## monoclinic P21/c Hf$_{0.5}$Zr$_{0.5}$O$_{2}$ (001) film sandwiched between short-circuited Pt(110) electrodes, 8 cation planes thick, ordered alloy, clamped to the polar phase's lattice, twofold axis a along the polar phase's long axis, fcc Pt strained to fit the film, abrupt single-domain model
PBEsol with a finer k-mesh on r2SCAN+rVV10 geometries results
remark: not checked against measurements; the electrode is strained by up to 5.7%; an electrode reconstructed; an electrode reconstructed in the reference capacitor
change in the capacitor's total energy on going from the polar film to this phase: -40 meV per formula unit